| Compound | Space group | Functional | Result |
|---|---|---|---|
| post-spinel NaCrTiO4 | - | r²SCAN+U | formation energy per atom -2.73 eV per atom |
| Fe3(OH)9·H2O | R3 | r²SCAN+U+rVV10 | highest magnetic moment on any atom 4.04 Bohr magnetons; saturation magnetisation μ_0M_s 0.09 T; energy by which FM order is favored over the best competing order -112 meV per magnetic atom |